Computed values

| crystal | case | method | remark | result |
|---|---|---|---|---|
| amorphous InGaZnO4 of low density (5.24 g/cm³) | In atom (bonded to 4 O; to 5 O without the defect; 3.81 Å from the defect) at interstitial H (charge +1; as a hydroxyl; nearest metals Zn at 2.5 Å, In at 2.7 Å, Zn at 3.0 Å, Zn at 3.1 Å and Ga at 3.4 Å) | DFT-r2SCAN | such values missed their lab check, which had only other elements; a learned potential made the glass; includes a lasting rearrangement of the glass | ¹¹⁵In quadrupolar coupling constant C_Q 325 MHz; quadrupolar asymmetry 0.59 |
| amorphous InZnO_x (In/Zn = 1/3) | In atom (bonded to 4 O; to 5 O without the defect; 2.23 Å from the defect) at an O vacancy (charge 0; the missing O was bonded to 2 In and 2 Zn; nearest metals Zn at 1.8 Å, In at 2.2 Å, In at 2.2 Å, Zn at 2.4 Å and Zn at 3.1 Å) | DFT-r2SCAN | such values missed their lab check, which had only other elements; a learned potential made the glass; it may ionize in a larger cell | ¹¹⁵In quadrupolar coupling constant C_Q 125 MHz; quadrupolar asymmetry 0.54 |
| amorphous phase of In-Ga-Zn-O with 2:3:1 cation stoichiometry | In atom (bonded to 6 O at 2.13 to 2.37 Å), defect-free, melt-quenched sample 8 | LAK on r²SCAN geometries | such values missed their lab check, which had only other elements; a learned potential made the glass | ¹¹⁵In quadrupolar coupling constant C_Q 165 MHz |
| amorphous InGaO_x (In/Ga = 3/1) | In atom (bonded to 5 O; 3.48 Å from the defect) at an O vacancy (charge +2; the missing O was bonded to 2 In and 1 Ga; nearest metals In at 2.3 Å, Ga at 2.3 Å, In at 2.4 Å, Ga at 3.2 Å and In at 3.4 Å) | DFT-r2SCAN | such values missed their lab check, which had only other elements; a learned potential made the glass; includes a lasting rearrangement of the glass | ¹¹⁵In quadrupolar coupling constant C_Q -143 MHz; quadrupolar asymmetry 0.68 |
| amorphous InGaO_x (In/Ga = 1/1) | In atom (bonded to 5 O at 2.04 to 2.42 Å), defect-free, melt-quenched sample 5 | LAK on r²SCAN geometries | such values missed their lab check, which had only other elements; a learned potential made the glass | ¹¹⁵In quadrupolar coupling constant C_Q -357 MHz |
| amorphous phase of In-Ga-Zn-O with 3:2:1 cation stoichiometry | In atom (bonded to 6 O at 2.10 to 2.26 Å), defect-free, melt-quenched sample 7 | LAK on r²SCAN geometries | such values missed their lab check, which had only other elements; a learned potential made the glass | ¹¹⁵In quadrupolar coupling constant C_Q 166 MHz |
| amorphous InGaO_x (In/Ga = 1/5) | In atom (bonded to 5 O; 2.66 Å from the defect) at interstitial H (charge -1; as a hydroxyl; nearest metals Ga at 2.6 Å, In at 2.7 Å, Ga at 2.8 Å, Ga at 2.9 Å and Ga at 3.2 Å) | LAK on r²SCAN geometries | such values missed their lab check, which had only other elements; a learned potential made the glass; metals trap two of the electrons, and in HSE06 such forms are almost never as stable as charge +1; includes a lasting rearrangement of the glass | ¹¹⁵In quadrupolar coupling constant C_Q -333 MHz |
| amorphous phase of In-Ga-Zn-O with 1:2:1 cation stoichiometry | In atom (bonded to 6 O; 3.04 Å from the defect) at interstitial H (charge +1; as a hydroxyl; nearest metals Ga at 2.3 Å, Ga at 2.6 Å, In at 2.7 Å, Ga at 2.8 Å and In at 3.0 Å) | DFT-r2SCAN | such values missed their lab check, which had only other elements; a learned potential made the glass | ¹¹⁵In quadrupolar coupling constant C_Q -178 MHz; quadrupolar asymmetry 0.28 |
| amorphous InZnO_x (In/Zn = 1/1) | In atom (bonded to 5 O; to 4 O without the defect; 2.76 Å from the defect) at interstitial H (charge -1; as a hydroxyl; nearest metals Zn at 2.3 Å, Zn at 2.5 Å, In at 2.8 Å, Zn at 3.3 Å and In at 3.3 Å) | LAK on r²SCAN geometries | such values missed their lab check, which had only other elements; a learned potential made the glass; it may ionize in a larger cell; metals trap two of the electrons, and in HSE06 such forms are almost never as stable as charge +1 | ¹¹⁵In quadrupolar coupling constant C_Q 218 MHz |
| amorphous phase of In-Ga-Zn-O with 1:3:6 cation stoichiometry | In atom (bonded to 6 O; 3.46 Å from the defect) at interstitial H (charge +1; as a hydroxyl; nearest metals Ga at 2.4 Å, Ga at 2.5 Å, Zn at 2.6 Å, Zn at 2.7 Å and Ga at 2.9 Å) | HSE06 on r²SCAN geometries | such values missed their lab check, which had only other elements; a learned potential made the glass | ¹¹⁵In quadrupolar coupling constant C_Q 234 MHz |
| amorphous phase of In-Ga-Zn-O with 3:1:1 cation stoichiometry | In atom (neighbours O at 2.02, 2.08, 2.14 and 2.27 Å; nearest metal In at 3.11 Å; 3.53 Å from the defect) at an O vacancy (charge +2; the missing O was bonded to 2 In and 2 Zn; nearest metals In at 2.0 Å, In at 2.2 Å, Zn at 2.6 Å, Zn at 2.9 Å and Zn at 3.1 Å) | LAK on r²SCAN geometries | such values missed their lab check, which had only other elements; a learned potential made the glass; includes a lasting rearrangement of the glass; the sign means little, as η is near 1 | ¹¹⁵In quadrupolar coupling constant C_Q -340 MHz; quadrupolar asymmetry 0.97 |
| amorphous form of In2O3 | In atom (bonded to 6 O; 2.44 Å from the defect) at interstitial H (charge -1; as a hydroxyl; nearest metals In at 2.4 Å, In at 2.5 Å, In at 2.7 Å, In at 2.9 Å and In at 2.9 Å) | HSE06 on r²SCAN geometries | such values missed their lab check, which had only other elements; a learned potential made the glass; it may ionize in a larger cell; metals trap two of the electrons, and in HSE06 such forms are almost never as stable as charge +1; includes a lasting rearrangement of the glass | ¹¹⁵In quadrupolar coupling constant C_Q 151 MHz |
| amorphous phase of In-Ga-Zn-O with 10:1:1 cation stoichiometry | In atom (bonded to 6 O; to 5 O without the defect; 3.37 Å from the defect) at an O vacancy holding one H (charge +1; as H on metal; the missing O was bonded to 4 In; nearest metals In at 2.0 Å, In at 2.5 Å, In at 2.6 Å, In at 3.4 Å and In at 4.2 Å) | DFT-r2SCAN | such values missed their lab check, which had only other elements; a learned potential made the glass | ¹¹⁵In quadrupolar coupling constant C_Q -235 MHz; quadrupolar asymmetry 0.72 |
| amorphous phase of In-Ga-Zn-O with 1:4:1 cation stoichiometry | In atom (bonded to 5 O; 3.99 Å from the defect) at an O vacancy holding two H (charge +2; as one H on metal and a hydroxyl; the missing O was bonded to 2 Ga and 1 Zn; nearest metals Ga at 1.8 Å, Ga at 1.9 Å, Zn at 2.6 Å, Ga at 2.9 Å and Ga at 3.7 Å) | HSE06 on r²SCAN geometries | such values missed their lab check, which had only other elements; a learned potential made the glass | ¹¹⁵In quadrupolar coupling constant C_Q -145 MHz |
| amorphous InZnO_x (In/Zn = 2/1) | In atom (bonded to 6 O; 3.50 Å from the defect) at an O vacancy holding one H (charge -1; as H on metal; the missing O was bonded to 3 In; nearest metals In at 1.7 Å, In at 2.3 Å, In at 2.5 Å, In at 3.0 Å and In at 3.0 Å) | DFT-r2SCAN | such values missed their lab check, which had only other elements; a learned potential made the glass; the structure isn't a minimum in HSE06; it may ionize in a larger cell; metals trap two of the electrons, and in HSE06 such forms are almost never as stable as charge +1; the sign means little, as η is near 1 | ¹¹⁵In quadrupolar coupling constant C_Q -240 MHz; quadrupolar asymmetry 0.93 |
| amorphous phase of In-Ga-Zn-O with 1:1:2 cation stoichiometry | In atom (bonded to 4 O and 1 H; to 5 O without the defect; 2.21 Å from the defect) at an O vacancy holding two H (charge +2; as one H on metal and a hydroxyl; the missing O was bonded to 1 In, 1 Ga and 2 Zn; nearest metals Zn at 2.0 Å, Zn at 2.0 Å, In at 2.2 Å, Ga at 2.4 Å and Zn at 3.4 Å) | LAK on r²SCAN geometries | such values missed their lab check, which had only other elements; a learned potential made the glass | ¹¹⁵In quadrupolar coupling constant C_Q 231 MHz |
| amorphous InGaO_x (In/Ga = 2/1) | In atom (bonded to 5 O at 2.02 to 2.22 Å), defect-free, melt-quenched sample 7 | r²SCAN with semicore states | such values missed their lab check, which had only other elements; a learned potential made the glass | ¹¹⁵In quadrupolar coupling constant C_Q 345 MHz |
| amorphous In-Ga-Zn oxide (In:Ga:Zn = 5:1:3) | In atom (bonded to 5 O; 3.83 Å from the defect) at an O vacancy holding one H (charge +1; as H on metal; the missing O was bonded to 2 In and 2 Zn; nearest metals In at 1.9 Å, Zn at 2.0 Å, Zn at 2.4 Å, In at 2.6 Å and Ga at 3.5 Å) | DFT-r2SCAN | such values missed their lab check, which had only other elements; a learned potential made the glass | ¹¹⁵In quadrupolar coupling constant C_Q 275 MHz; quadrupolar asymmetry 0.62 |
| amorphous InGaO_x (In/Ga = 1/2) | In atom (bonded to 6 O; to 5 O without the defect; 2.83 Å from the defect) at an O vacancy holding one H (charge -1; as H on metal; the missing O was bonded to 2 In and 1 Ga; nearest metals In at 1.9 Å, In at 1.9 Å, Ga at 1.9 Å, In at 3.3 Å and Ga at 3.5 Å) | LAK on r²SCAN geometries | such values missed their lab check, which had only other elements; a learned potential made the glass; metals trap two of the electrons, and in HSE06 such forms are almost never as stable as charge +1 | ¹¹⁵In quadrupolar coupling constant C_Q 274 MHz |
| amorphous InZnO_x (In/Zn = 1/2) | In atom (bonded to 5 O; 3.86 Å from the defect) at an O vacancy with one H 2.6 Å away (charge -1; as H on metal; the missing O was bonded to 2 In and 1 Zn; the metals nearest to the vacant site are Zn at 1.7 Å, In at 1.7 Å, In at 1.9 Å, In at 3.2 Å and Zn at 3.7 Å) | HSE06 on r²SCAN geometries | such values missed their lab check, which had only other elements; a learned potential made the glass; metals trap two of the electrons, and in HSE06 such forms are almost never as stable as charge +1 | ¹¹⁵In quadrupolar coupling constant C_Q 201 MHz |
| amorphous phase of In-Ga-Zn-O with 2:1:1 cation stoichiometry | In atom (bonded to 6 O at 2.11 to 2.25 Å), defect-free, melt-quenched sample 8 | LAK on r²SCAN geometries | such values missed their lab check, which had only other elements; a learned potential made the glass | ¹¹⁵In quadrupolar coupling constant C_Q 101 MHz |
| amorphous In-Ga-Zn oxide (In:Ga:Zn = 4:1:1) | In atom (bonded to 5 O; 2.96 Å from the defect) at an O vacancy holding one H (charge +1; as H on metal; the missing O was bonded to 3 In; nearest metals In at 2.1 Å, In at 2.2 Å, In at 2.2 Å, In at 3.0 Å and In at 3.5 Å) | HSE06 on r²SCAN geometries | such values missed their lab check, which had only other elements; a learned potential made the glass | ¹¹⁵In quadrupolar coupling constant C_Q -175 MHz |
| amorphous InZnO_x (In/Zn = 5/1) | In atom (with a share of the trapped electrons; neighbours O at 2.09, 2.19, 2.27 and 2.56 Å; nearest metal In at 3.20 Å; 1.71 Å from the defect) at an O vacancy with one H 3.4 Å away (charge -1; as H on metal; the missing O was bonded to 3 In and 1 Zn; the metals nearest to the vacant site are In at 1.7 Å, In at 2.0 Å, In at 2.4 Å, In at 2.5 Å and Zn at 3.7 Å) | HSE06 on r²SCAN geometries | such values missed their lab check, which had only other elements; a learned potential made the glass; the structure isn't a minimum in HSE06; it may ionize in a larger cell; metals trap two of the electrons, and in HSE06 such forms are almost never as stable as charge +1 | ¹¹⁵In quadrupolar coupling constant C_Q -275 MHz; quadrupolar asymmetry 0.86 |
| amorphous In-Ga-Zn oxide (In:Ga:Zn = 3:1:2) | In atom (bonded to 5 O and 1 H; to 6 O without the defect; 2.04 Å from the defect) at an O vacancy holding one H (charge +1; as H on metal; the missing O was bonded to 1 In and 2 Zn; nearest metals Zn at 1.9 Å, Zn at 2.0 Å, In at 2.1 Å, In at 3.3 Å and Ga at 3.4 Å) | HSE06 on r²SCAN geometries | such values missed their lab check, which had only other elements; a learned potential made the glass; the sign means little, as η is near 1 | ¹¹⁵In quadrupolar coupling constant C_Q 50 MHz |
| amorphous phase of In-Ga-Zn-O with 5:1:6 cation stoichiometry | In atom (bonded to 6 O at 2.09 to 2.35 Å), defect-free, melt-quenched sample 5 | r²SCAN with semicore states | such values missed their lab check, which had only other elements; a learned potential made the glass | ¹¹⁵In quadrupolar coupling constant C_Q -168 MHz |